1. HfO<sub>2</sub>:La (Pca2₁, 12.5% cation-site substitution, 3.12% of O sites vacant for charge balance), biaxially strained (0%) (001) film, single Hf<sub>28</sub>La<sub>4</sub>O<sub>62</sub> SQS, coherent polarization reversal, O-crossing path through Pbcm (cation planes traversed): r2SCAN (remark: not checked against measurements; includes an atom's hop to another site) polarisation switching barrier 189.6 meV per formula unit, energy difference between the reversed and initial states at fixed dopant positions 53.9 meV per formula unit, P<sub>s</sub> along c (ΔP/2) 74.5 μC cm⁻²
2. SiGe (space group F-43m) doped with V to 1.5×10²¹ cm⁻³ (6.25% substitution of Si), atomically ordered alloy, neutral dopants on a regular lattice, r2SCAN cell of the dopant-free crystal, SOC off: LAK on r2SCAN geometries (remark: the same calculation in HSE06 missed its lab check) plasma effective mass of holes (undoped host, rigid bands, same carrier density) 0.363 m_0, unscreened plasma frequency ħω_p (rigid-band model of the undoped host, same hole density) 2.36 eV
3. clean surface of amorphous Al<sub>2</sub>O<sub>3</sub>, ligand transfer O* + COCl2 → O-COCl* + Cl*, which hands Cl to a top Al atom (originally bonded to 3 O), 1.11 nm^2 surface supercell: rev-vdW-DF2//r2SCAN+rVV10 (remark: not checked against measurements; one patch of a glass that a learned potential made) pre-reaction adsorption energy, negative for a bound state -1.30 eV, reaction energy from the separated reactants to the product, at the best site found -2.61 eV
4. bare Mo(110), band of the skeletal bend at CH bonded to two C and three Mo (the 2nd highest in wavenumber of 5 such; 2 modes per cell) at the reacting site after the step Pt(MeCp)Me3 → Pt(MeCp)Me2* + Me*, 1.1 nm² cell: PBEsol (remark: such values missed their lab check in r2SCAN+rVV10; other bonds also changed, which the equation doesn't show; the product may have lower forms) mean harmonic wavenumber weighted by IR intensity 551 cm-1
5. MoSi<sub>2</sub> (moly disilicide) (#139), P interstitial defect, P_PH<sub>3</sub> = P_H<sub>2</sub> = 1 bar, solid solution only, compounds not considered: r2SCAN (remark: not checked against measurements) log10 of the equilibrium concentration of dissolved P in atoms per host atom at 100 °C -75.7, log10 of the equilibrium concentration of dissolved P in atoms per host atom at 400 °C -41.5, log10 of the equilibrium concentration of dissolved P in atoms per host atom at 800 °C -25.5
6. interstitial O in amorphous In-Ga-O with an In/Ga atomic ratio of 2/1: r2SCAN (remark: a learned potential made the glass; not checked against measurements; it may sooner change its charge at some sites; a lower hop is often missed) standard deviation over sites of the lowest single-hop barrier (charge -2, the spare oxide ion moves on) 0.24 eV
7. α-cristobalite SiO<sub>2</sub>(101) surface with 4.9 single silanol groups/nm², reaction O-H* + Sn(OMe)4 → O-Sn(OMe)3* + MeOH (first ligand exchange), slab area 1.63 nm² per cell: RPBE//r2SCAN+rVV10 (remark: not checked against measurements) adsorption energy prior to reaction (negative values indicate binding) 0.07 eV, final-state energy with the by-product desorbed, referenced to the isolated reactants -0.16 eV, ΔE from infinitely separated reactants to infinitely separated products for the best of the sites tested -0.16 eV, energy of the adsorbed products relative to the separated reactants, prior to desorption -0.20 eV, energy cost of releasing the product molecule from the surface into the gas phase 0.04 eV
8. amorphous In-Zn oxide (In:Zn = 1:5), O atom (bonded to 2 In and 3 Zn; 3.83 Å from the defect) at interstitial H (charge -1; as a hydroxyl; nearest metals Zn at 2.3 Å, Zn at 2.3 Å, Zn at 2.6 Å, In at 2.6 Å and In at 2.6 Å): HSE06 on r2SCAN geometries (remark: such values missed their lab check; a learned potential made the glass; metals trap two of the electrons, and in HSE06 such forms are almost never as stable as charge +1) oxygen-17 quadrupolar coupling C_Q 2.35 MHz
9. alpha-gallium mononitride, Rh interstitial defect, charge +1, spin 1, about C3v symmetry, nucleus: Rh with 6 N at 2.22 to 2.43 Å and 6 Ga at 2.29 to 2.61 Å, part of the defect and with the most spin: r2SCAN on HSE06 geometries site spin magnetisation (Voronoi-cell integration) 1.350 electrons
10. Y<sub>2</sub>O<sub>3</sub> in the amorphous state, one triplet O2 molecule: transition-state theory on r2SCAN+rVV10 (remark: not checked against measurements; a learned potential made the glass; the search can miss sites where the gas takes an electron or reacts; for the intact gas, which may also react with the glass; may be too low, as a cell with no path isn't counted; uncertain by an order of magnitude or more; a real film may be far more permeable; in some cells the gas reacts beyond the saddle, or the gas is partly an ion, which semilocal DFT favours, or some of the gas's spin passes to the glass, or a lower path may be missing, or the top is approximate, as no saddle converged, or counted from a lower form of the glass, or one of the path's saddles is unconfirmed, so the barrier may be too low, or the barrier is only a lower bound for its path) log10 of the permeability coefficient in mol/(m·s·Pa) at infinite dilution and 25 °C, median over 3 simulation cells -59.1, log10 of the permeability coefficient in mol/(m·s·Pa) at infinite dilution and 200 °C, median over 3 simulation cells -43.2, log10 of the permeability coefficient in mol/(m·s·Pa) at infinite dilution and 400 °C, median over 3 simulation cells -35.1
11. (0001)-oriented hexagonal La<sub>2</sub>O<sub>3</sub> with a hydroxylated surface carrying 10.0 OH sites per nm², Zr atom (in C6H16N2Zr; bonded to 2 N, and to 3 O of the surface) of the adsorbed product of the step O-H* + O-Zr(NEtMe)3* → (O)2Zr(NEtMe)2* + HNEtMe (earlier: Zr(NEtMe)4 binds at O-H and loses NEtMe as HNEtMe), 0.83 nm⁻² coverage: r2SCAN+rVV10 (remark: one of several forms of this termination; the surface is metastable, as it has a lower form; the product may have lower forms) shortest Zr–N bond length 2.12 Å, longest Zr–N bond 2.21 Å, d<sub>min</sub>(Zr_ads–O_surf) 1.94 Å, max. Zr-O bond length (adsorbate-substrate) 2.26 Å, height along the surface normal, measured from the adsorbate-free slab's topmost heavy atom 1.0 Å
12. TiO<sub>2</sub>/ZrO<sub>2</sub> superlattice (anatase structure, (100) orientation), 3 and 1 cation planes in turn, stress-free, space group P21/m, the ideal anatase cell's axes, single domain at 0 K and fixed strain: r2SCAN+rVV10 with PBEsol's Born charges and ε∞ (remark: this method missed its lab check) lowest eigenvalue of ε(0) 24.3, principal static dielectric constant ε<sub>2</sub> (ε<sub>1</sub> ≤ ε<sub>2</sub> ≤ ε<sub>3</sub>) 61.1, static dielectric constant ε<sub>s</sub> (largest principal component) 74.8
13. SiH<sub>3</sub>Cl at Si-terminated WSi<sub>2</sub>(112) (tetragonal polymorph) precovered by 9.6 CO per nm², cell cross-section 1.24 nm^2: rev-vdW-DF2 (remark: the surface itself rearranges; the layer rearranges into a lower form than its reference; an adsorbed state may be short-lived; the layer has a lower arrangement that the search missed; the search may have missed a lower arrangement of the layer; may include a further rebuilding of the surface; the layer is metastable) longest Si-H bond length in the adsorbate 1.50 Å, r(Si–Cl) within the adsorbate 2.07 Å
14. NH<sub>2</sub>/H-terminated AlN(10-10) (one NH<sub>2</sub> per surface Al, one H per surface N), reaction N-AlMeCl* + NH2 → N-AlMe(NH2)* + Cl (ligand's substitution by a radical; following N-H* + AlMe2Cl → N-AlMeCl* + CH4; the grafted Al is bonded to one N and one NH2 of the surface), slab area 0.93 nm² per cell: rev-vdW-DF2//r2SCAN+rVV10 (remark: not checked against measurements) final-state energy with the by-product desorbed, referenced to the isolated reactants 0.70 eV, energy of the adsorbed products relative to the separated reactants, prior to desorption -0.79 eV, energy cost of releasing the product molecule from the surface into the gas phase 1.50 eV
15. 4H-SiC (P63mc) with Ti on 6.25% of the Si sites (3.0×10²¹ cm⁻³), periodic array of neutral dopants, site beside 4 C (quasi-cubic), at the undoped r2SCAN lattice, site symmetry 3m, no spin-orbit coupling: LAK on r2SCAN geometries (remark: not checked against measurements; another form is close in energy, and other methods may prefer it) host-band free-carrier count per dopant 0.00
16. InAlP<sub>2</sub> (P-4m2) with 6.25% Se substitution for P (1.4×10²¹ cm⁻³), atomically ordered alloy, neutral dopants on a regular lattice, r2SCAN cell of the dopant-free crystal, SOC off: TASK on r2SCAN geometries (remark: not checked against measurements; the band edge that is followed isn't the host's outermost in this method) theoretical band gap of the pristine host 2.574 eV
17. monoclinic gallium sesquioxide, F replacing O next to a missing Ga atom, Ga site: 4-fold O coordination, mean distance 1.84 Å, O site: 3-fold Ga coordination, mean distance 1.91 Å, net moment 3 μB (q = +1) and 2 μB (q = 0), metastable geometry for q = 0: HSE06 (remark: the spin is unsure; the host also self-traps holes; such energies were too low in their lab check) vertical excitation energy from the VBM to the defect level, initial charge state +1 2.43 eV
18. initially unpassivated silicon (111), 2×2 adatom model with rest atoms, after adsorbing 7.8 chlorine atoms per nm², reaction Cl(g) → Cl(surface), 1.53 nm^2 surface supercell: rev-vdW-DF2//r2SCAN+rVV10 (remark: r2SCAN+rVV10 missed its lab check on metals; a rebuilt layer, which a real surface needn't reach) ΔE<sub>r</sub> averaged over coverage from 0 to this value -3.92 eV
19. chlorine-terminated Ge(001)-2×1 surface, reaction PH3(g) + Cl* → PH2* + HCl(g) (exchange with a surface group; the two bonds swap partners) at a surface Ge atom, periodic surface cell, 2.56 nm²: RPBE//r2SCAN+rVV10 (remark: not checked against measurements) adsorption energy prior to reaction, negative for binding 0.44 eV, energy change on going from the separated reactants to the separated products 0.23 eV, ΔE<sub>rxn</sub> from the separated reactants to the adsorbed products, prior to desorption 0.91 eV, E<sub>des</sub> (product) -0.67 eV
20. O vacancy with Mg in place of Hf beside it near the interface of amorphous HfO2 on amorphous In2O3, distance from interface 1 into the amorphous In<sub>2</sub>O<sub>3</sub>: 0.6 Å: HSE06 (remark: one site in one model; a lower state of another sort isn't counted; a lower structure may be missing; a hybrid's energy for a metal is a doubtful reference; not checked against measurements) passivation reaction energy (negative if exothermic) exchanging atoms with hcp Mg and hcp Hf (Fermi level at mid-gap of amorphous In2O3) 5.18 eV
21. gas-phase TS for protolytic formation of Nb(NH<sub>2</sub>)<sub>3</sub>Cl<sub>2</sub> from Nb(NH<sub>2</sub>)<sub>2</sub>Cl<sub>3</sub> and NH<sub>3</sub> with release of HCl, singlet PES: ωB97X-D3(BJ) d(H–Cl) of the forming bond 1.46 Å, Mayer bond order of the developing hydrogen–chlorine bond 0.66
22. gaseous W(O)Me2, name: dimethyloxotungsten: binary-encounter-Bethe (BEB) theory on G0W0 levels//ωB97X-D3(BJ) (remark: not checked against measurements; a ground state's spin is unsure) total electron-impact ionization cross section at 70 eV 13.8 Å², total electron-impact ionization cross section at 100 eV 13.4 Å², total electron-impact ionization cross section at 200 eV 10.7 Å², total electron-impact ionization cross section at 500 eV 6.29 Å², total electron-impact ionization cross section at 1000 eV 3.82 Å²
23. atomic O on O-precovered Ru(10-15) (8.9 O/nm²), cell cross-section 1.69 nm^2: rev-vdW-DF2 (remark: the layer rearranges into a lower form than its reference; the search may have missed a lower arrangement of the layer) minimum adsorbate–surface O–Ru distance 1.97 Å
24. amorphous oxide of In and Zn in the atomic ratio 1:3, In atom (bonded to 4 O; to 5 O without the defect; 2.39 Å from the defect) at an O vacancy (charge +2; the missing O was bonded to 1 In and 3 Zn; nearest metals Zn at 2.4 Å, In at 2.4 Å, Zn at 2.5 Å, Zn at 2.7 Å and Zn at 2.9 Å): LAK on r2SCAN geometries (remark: such values missed their lab check, which had only other elements; a learned potential made the glass; the sign means little, as η is near 1) ¹¹⁵In C_Q 232 MHz
25. CH3C(CH2)NCHCHNC(CH3)CH3 adsorbed on Al-terminated NiAl(100): rev-vdW-DF2 minimum adsorbate–surface C–Al distance 2.02 Å, minimum adsorbate–surface N–Al distance 1.95 Å, longest C-C bond length in the adsorbate 1.53 Å, longest C-N bond length in the adsorbate 1.55 Å
26. polar orthorhombic (Pca21) Hf0.5Zr0.5O2 with N on 1.56% of the anion sites and F on 1.56% of the anion sites, stress-free, one quasi-random Hf16Zr16O62NF cell, uniform polarization reversal with the polar and spacer layers swapping roles: r2SCAN (remark: the same calculation in r2SCAN+rVV10 missed its lab check; another path to the same state is lower; real films switch at far lower fields) intrinsic coercive field from max. dE/dP along the path, forward switching 14.9 MV/cm, E<sub>c</sub> (intrinsic, max. path slope, backward) 11.1 MV/cm
27. monoclinic HfO2 (P21/c), Mg on Hf's site next to W on Hf's site, charge +1, spin 1/2, about C1 symmetry, nucleus: O with 3 Hf at 2.04 to 2.18 Å, 2.75 Å from the atom with the most spin: DD-PBE0 on HSE06 geometries (remark: this charge is never the stable one) isotropic ¹⁷O HFCC -8.26 MHz, uniaxial hyperfine constant b of the oxygen-17 nucleus (A∥ = a + 2b) -7.31 MHz, ¹⁷O quadrupole coupling constant 1.23 MHz, site spin magnetisation (Voronoi-cell integration) 0.041 electrons
28. initially bare Rh(100), after adsorbing 0.9 Br per nm², 1.15 nm² cell: r2SCAN+rVV10 (remark: from a provisional projection; its electronic state is in doubt) arithmetic mean of the Br-Rh ICOHP over added Br atoms bonded to 4 Rh -1.49 eV, mean bromine–rhodium bond order (ICOBI) for added bromine bound to 4 Rh 0.23
29. gaseous SF4Br, name: bromotetrafluorosulfur: G0W0@ωB97X-D3(BJ)//ωB97X-D3(BJ) (remark: not checked against measurements; a species has a lower, rearranged form) vertical ionization energy from occupied level 1 (counted from the HOMO, degenerate levels as one) 11.2 eV, vertical ionization energy from occupied level 2 (counted from the HOMO, degenerate levels as one) 12.1 eV, vertical ionization energy from occupied level 3 (counted from the HOMO, degenerate levels as one) 14.2 eV, vertical ionization energy from occupied level 4 (counted from the HOMO, degenerate levels as one) 15.0 eV, vertical ionization energy from occupied level 5 (counted from the HOMO, degenerate levels as one) 15.8 eV, vertical ionization energy from occupied level 6 (counted from the HOMO, degenerate levels as one) 16.1 eV
30. TiAl (titanium monoaluminide) (#123), CuAu-type (L1_0), uniaxial-stress compression along [110]: r2SCAN (remark: past the first instability in r2SCAN) σ<sub>true</sub> (compression positive) at compressive strain ε = 26% 114.9 GPa, σ<sub>true</sub> (compression positive) at compressive strain ε = 28% 138.6 GPa, σ<sub>true</sub> (compression positive) at compressive strain ε = 30% 170.2 GPa
31. amorphous In-Ga-Zn-O (In:Ga:Zn = 5:1:3), In atom (with a share of the trapped electrons; neighbours O at 2.16, 2.29, 2.31, 2.32 and 2.43 Å; nearest metal In at 2.92 Å; 1.91 Å from the defect) at an O vacancy holding one H (charge -1; as H on metal; the missing O was bonded to 4 In; nearest metals In at 1.8 Å, In at 1.9 Å, In at 2.1 Å, In at 2.8 Å and Ga at 3.7 Å): r2SCAN (remark: a learned potential made the glass; it may ionize in a larger cell; metals trap two of the electrons, and in HSE06 such forms are almost never as stable as charge +1) gain ΔN<sub>s</sub> in sphere-integrated s-state occupation, referenced to the same atom in the defect-free system 0.12
32. reaction [Hf(H<sub>3</sub>SiO<sub>4</sub>)<sub>2</sub>(OH)<sub>2</sub>(H<sub>2</sub>O)<sub>2</sub>](aq) ⇌ [Hf(H<sub>3</sub>SiO<sub>4</sub>)<sub>2</sub>(OH)<sub>3</sub>(H<sub>2</sub>O)]⁻(aq) + H⁺(aq), ligand, in any protonation state: silicate: ωB97M-V/SMD//B3LYP-D4 with no outer waters and a literature proton hydration energy (remark: this method missed its lab check; the method's mean absolute error on like measurements is 4.1 log units) pK_a at 25 °C 5.3, standard reaction Gibbs energy at 25 °C 30.1 kJ mol⁻¹